With HISS, we obtain for the tetragonal Ni2SrGe2(101) surface in I4/mmm (3.8 Å film) (remark: doubtful) an E_vac − E_F of 4.5 eV.